the gas-phase dissociation FeCp → Fe + Cp by CCSD(T)//ωB97X-D3(BJ) (remark: not checked against measurements; a ground state's spin is unsure) => bond dissociation energy at 0 K 2.72 eV
scandium-doped Hf0.5Zr0.5O2 in the polar Pca2_1 phase, Sc on 6.25% of cation sites with compensating V_O on 1.56% of O sites, (111) film under +1% biaxial strain, one quasirandom Hf15Zr15Sc2O63 supercell, lowest of the unconstrained polarization-reversal paths found, 32 f.u. reversed by r2SCAN (remark: not checked against measurements) => switching barrier 40.3 meV per formula unit
α-Al2O3 (surface orientation (0001), no adsorbates), ordered monolayer of the carboxylic acid C12H24O3 (R-COOH → RCOO* + H*, R = 11-hydroxyundecyl, H* on a surface anion), 5.11 molecules/nm², 1 per cell by rev-vdW-DF2 (remark: this kind of calculation missed its lab check; such tilts were far too large) => tilt of the tails from the surface normal 31 degrees
wurtzite GaN with Sc on 41.7% of the cation sites, (0001) film at +1% biaxial strain, one quasi-random Ga28Sc20N48 cell by PBEsol (remark: not checked against measurements) => static permittivity perpendicular to c (at fixed strain) 11.70, static permittivity along c (at fixed strain) 15.59
otherwise H-covered 4H-SiC(000-1) with bilayer steps, reaction SiH3Cl(g) → SiH3* + Cl* (dissociative adsorption) at two neighbouring atoms of a step's edge (bare Si and bare Si), 2.62 nm² cell by r2SCAN+rVV10 (remark: a structure isn't fully relaxed; its electronic state is in doubt) => zero-point correction to the reaction energy (from the separated reactants to the product) 0.06 eV
clean Cu(111) surface, reaction SiPh(OMe)3 → C9H13O3Si* + H* (by C-H scission; SiPh(OMe)3 = trimethoxy(phenyl)silane), 1.48 nm² surface unit cell by RPBE//r2SCAN+rVV10 (remark: not checked against measurements) => reaction energy (from the separated reactants to the adsorbed products) 2.22 eV
gaseous AlEt2Cl⁺, doublet, cation of: chlorodiethylaluminium by ωB97X-D3(BJ) => zero-point energy 3.528 eV
methylated amorphous SiO2 (a model of SiOCH), with 2.8 Si-CH3 and 1.4 OH per nm², reaction [C4H10O3P]* + Ru(tmm)(CO)3 → [C4H10O3P]Ru(tmm)(CO)2* + CO (Ru(tmm)(CO)3 = tricarbonyl(trimethylenemethane)ruthenium) at a full inhibitor layer of butylphosphonic acid (bound by BuPO3H2 + OH* → PC4H10O3* + H2O; 0.7 per nm²), 1.45 nm² cell by optB88-vdW//r2SCAN+rVV10 (remark: not checked against measurements; one patch of a glass that a learned potential made; the slab may have a lower form) => reaction energy (from the separated reactants to the adsorbed products) 0.82 eV, reaction energy (from the separated reactants to the separated products) 0.95 eV
V_O defect in the vicinity of the interface between HfO2/SiO2 and Si0.75Ge0.25(001) coherently strained to Si, 0.7 Å into the amorphous SiO2 from interface 1, the upper (001) face of Si0.75Ge0.25 against SiO2, total charge +1, reaction: among the atoms of Si-H-Si, a step that breaks Si-H and forms Si-Si and O-H by r2SCAN + harmonic transition-state theory (remark: one path at one site in one model; a more direct path may be much lower; only H's modes are counted; no tunnelling; not checked against measurements) => kinetic isotope effect on the forward rate, hydrogen over deuterium (at 125 °C) 1.8, kinetic isotope effect on the forward rate, hydrogen over deuterium (at 400 °C) 1.6
amorphous InGaZnO4 bearing 6.9 OH groups per square nanometer, C atom (in C2H7InNO; bonded to 3 H and N; one of 2 alike) of the adsorbed product of the step O-In(NMe2)2* + H2O → O-In(NMe2)(OH)* + HNMe2 (earlier: In(NMe2)3 monomer binds at O-H and loses NMe2 as HNMe2), coverage 0.86 × 10¹⁴ cm⁻² by r2SCAN ΔSCF on r2SCAN+rVV10 geometries (remark: its lab check passed, but had no case like this; one small patch, and a learned potential made the glass; the surface is metastable, as it has a lower form; the product may have lower forms) => core-level C 1s binding energy (from the vacuum level of the adsorbate-free surface, calibrated to one measured line) 290.75 eV
the reaction AlCl2I* → AlCl2* + I* on Al-terminated γ-TiAl(110) by RPBE//rev-vdW-DF2 (remark: the saddle is mainly another motion than the bond's breaking) => activation barrier from the adsorbed reactant 0.09 eV, energy of the transition state relative to the gas-phase reactant -1.16 eV
[Co(SO4)(H2O)5]+ in aqueous media, octahedral, singlet, ligand bound by 1 sulfuryl O; ligand, in any protonation state: sulfate by B3LYP-D4/C-PCM with no outer waters => highest harmonic wavenumber 3767 cm-1
RhCl2 adsorbed on Rh(211) precovered with 3.7 Cl per nm², 1.07 nm² cell by r2SCAN+rVV10//rev-vdW-DF2 (remark: the same calculation in rev-vdW-DF2 missed its lab check on clean surfaces; the slab's lower magnetic state isn't used) => formation energy (against Rh(s), HCl(g) and H2(g)) -2.23 eV, change in adsorption energy from the clean surface (positive if weaker) 0.57 eV
reaction CH3* → CH2* + H* on Al-terminated θ-CuAl2(001) precovered with 8.2 CH3 per nm², 1.46 nm² surface supercell by harmonic transition-state theory on optB88-vdW//rev-vdW-DF2 (remark: the same calculation in rev-vdW-DF2 missed its lab check on clean surfaces' barriers; the surface itself rearranges; the layer rearranges into a higher form than its reference, and a lower one may exist) => log10 of the forward rate constant in s⁻¹ (200 °C) -3.8, log10 of the forward rate constant in s⁻¹ (300 °C) -0.8, log10 of the forward rate constant in s⁻¹ (400 °C) 1.3, log10 of the backward rate constant in s⁻¹ (300 °C, per site at unit coverages) -1.6
shorted FeCAP made of (001)-oriented Pca21 Hf0.5Zr0.5O2 and Ir(110) electrodes, thickness: 8 cation planes, alloy: ordered, electrodes: fcc Ir strained to the film, model: abrupt single-domain, P reference: cubic fluorite, plane numbering: along P by r2SCAN+rVV10 (remark: not checked against measurements) => density of states at the Fermi level in cation plane 7 0.0050 per eV per cation, density of states at the Fermi level in cation plane 8 0.092 per eV per cation
the gas-phase reaction PMe3 → PMe2 + Me by PBE0-D3(BJ) => bond dissociation enthalpy at 298 K 300.7 kJ/mol, reaction entropy at 298 K and 1 bar 173 J/(mol K)
Langmuir–Hinshelwood step Al(CH3)2* + MoF6* → Al(CH3)2F* + MoF5* on Mo(110) by RPBE//rev-vdW-DF2 (remark: this method puts whole depositions too far uphill; an adsorbed state has a lower form, perhaps behind a barrier; a pose with a barely broken bond is lower) => reaction energy (each species adsorbed separately) -2.04 eV
Sc5Pd4Si6 in Immm, crystal structure from r²SCAN, cell edges a, b, c in order of increasing length by LAK => ballistic conductance per area (across the (001) plane) 0.137 ×10¹⁵ S/m², ballistic conductance per area (across the (100) plane) 0.276 ×10¹⁵ S/m², ballistic conductance per area (across the (010) plane) 0.186 ×10¹⁵ S/m², ballistic conductance per area (across the (110) plane) 0.262 ×10¹⁵ S/m², ballistic conductance per area (across the (101) plane) 0.268 ×10¹⁵ S/m², ballistic conductance per area (across the (011) plane) 0.175 ×10¹⁵ S/m²
GaAs in F-43m, slip by 1/2[1-10] on (111), in the shuffle set by LDA on r2SCAN geometries (remark: not checked against measurements) => unstable stacking fault energy (relaxed only along the normal) 1202 mJ/m²
zincblende ZnSe in F-43m, boron on the zinc site, [defect] = 1×10²⁰ cm⁻³, q = +1, ignoring scattering from mobile carriers by PBEsol (partly with r2SCAN force constants) + T-matrix and Boltzmann transport (remark: the same calculation in r2SCAN missed its lab check on dopants that give free carriers) => mean phonon-defect scattering rate from the mass change alone (0.5 THz) 0.013 ns⁻¹, mean phonon-defect scattering rate from the mass change alone (1 THz) 0.26 ns⁻¹, mean phonon-defect scattering rate from the mass change alone (1.5 THz) 2.1 ns⁻¹, mean phonon-defect scattering rate from the mass change alone (2 THz) 13 ns⁻¹, mean phonon-defect scattering rate from the mass change alone (3 THz) 46 ns⁻¹
an extra Ga atom in hydrogenated amorphous silicon carbide (SiC:H) with 42% H, mean over cells' lowest sites by PBEsol on r2SCAN geometries (remark: not checked against measurements; the glass is a bond-switching model) => transition level above valence band (+1/0) 1.18 eV
C in Fd-3m, substitutional oxygen dopant, ground-state structure at each charge state q by HSE06 => relaxation volume (charge -1, Fermi level at the valence band top) 4.7 Å³, relaxation volume (charge -1, Fermi level at the conduction band bottom) 3.9 Å³, slope of the formation energy with tensile biaxial strain in the (001) plane (charge -1, Fermi level at the valence band top, minimum over orientations) -328 meV/%, slope of the formation energy with tensile biaxial strain in the (001) plane (charge -1, Fermi level at the valence band top, maximum over orientations) -80 meV/%, slope of the formation energy with tensile strain under uniaxial stress along [110] (charge -1, Fermi level at the valence band top, minimum over orientations) -184 meV/%, slope of the formation energy with tensile strain under uniaxial stress along [110] (charge -1, Fermi level at the valence band top, maximum over orientations) 70 meV/%
gaseous Pd(allyl)F, name: (allyl)fluoropalladium by CCSD(T)//ωB97X-D3(BJ) (remark: not checked against measurements) => vertical ionization energy 9.39 eV, adiabatic ionization energy 9.07 eV, vertical electron affinity 0.71 eV, adiabatic electron affinity 1.17 eV, anion vertical detachment energy 1.50 eV
hydrogenated amorphous silicon carbide (SiC:H) with 42% H (modelled as Si40C44H60), reaction Si-H + H2 → Si-H + H2 of one molecule with one Si-H bond, lowest found in a search over such bonds by r2SCAN on r2SCAN+rVV10 geometries (remark: barely checked against measurements; the glass is a bond-switching model; probably about 0.2 eV too low, to judge by coupled cluster on molecules) => transition-state energy (relative to the free gas and the empty glass) 2.37 eV
diamond cubic Si, aluminum–nickel defect pair (Al(Si)–Ni(i)), charge 0, spin 1/2, about Cs symmetry, nucleus: Ni with 5 Si at 2.31 to 2.38 Å and 1 Al at 2.36 Å, part of the defect and with the most spin by HSE06 (remark: not checked against measurements; rough, as it's sensitive to the k-mesh) => quadrupole coupling eQVzz/h of ⁶¹Ni -22.6 MHz, field-gradient asymmetry η 0.09
Si–O scission (cluster: Si(OSiH3)(CH3)2-OSiH3, model for: low-k OSG, etchant: HF, solvent: water), microsolvated by 3 extra waters, 1 mol/L etchant, associative route by ωB97M-V/C-PCM//B3LYP-D4 (remark: this method missed its lab check) => Gibbs energy barrier at 25 °C (largest rise from the reactants or any minimum reached first) 101.1 kJ/mol, log10 of the Eyring rate per bond in s⁻¹ (25 °C, 1 mol/L of etchant) -4.9
the gas-phase dissociation WOCl4(OH2)⁻ → WCl4(OH2)⁻ + O by ωB97M-V//ωB97X-D3(BJ) (remark: not checked against measurements) => dissociation energy at 0 K 7.09 eV
gaseous WSCl⁺, triplet, cation of: chlorosulfidotungsten by ωB97X-D3(BJ) => harmonic wavenumber (mode 1 of 3 in ascending order) 154 cm-1, harmonic wavenumber (mode 2 of 3 in ascending order) 470 cm-1, harmonic wavenumber (mode 3 of 3 in ascending order) 636 cm-1
O dangling bond with three Hf back bonds close to the interface of amorphous HfO2 on monolayer MoS2, 1.5 Å deep in a-HfO2, measured from interface 2 by HSE06+D3(BJ) (remark: one site in one model; shallow levels aren't counted; the defect moves or rebonds away from this site) => stable charge with the Fermi level at the VBM of monolayer MoS2 1 e, stable charge with the Fermi level at the CBM of monolayer MoS2 -1 e
hydroxylated anatase TiO2(001), with 4.7 terminal OH per nm², O atom (in C2F3O2; bonded to C, and to Ti of the surface) of the adsorbed product of the step OH* + CF3COOH → O2CCF3* + H2O, coverage 0.78 per nm² by r2SCAN+rVV10 (remark: the real surface's full reconstruction is left out; the product may have lower forms) => bond length O-C 1.29 Å, bond length O-Ti (to the surface) 1.89 Å, height above the adsorbate-free surface's top heavy atom 0.2 Å
amorphous InGaZnO_x (In/Ga/Zn molar ratio 2/2/1), O atom (bonded to 2 Ga and 1 Zn; 2.90 Å from the defect) at interstitial H (charge +1; as a hydroxyl; nearest metals Ga at 2.2 Å, Ga at 2.5 Å, Ga at 2.7 Å, In at 2.8 Å and Ga at 3.3 Å) by HSE06 on r2SCAN geometries (remark: such values missed their lab check; a learned potential made the glass) => quadrupole coupling C_Q of ¹⁷O 5.76 MHz
the gas-phase dissociative electron attachment e⁻ + GaCl2(NEtMe) → GaCl2 + NEtMe⁻ by ωB97M-V//ωB97X-D3(BJ) (remark: not checked against measurements) => thermochemical threshold energy at 0 K 2.54 eV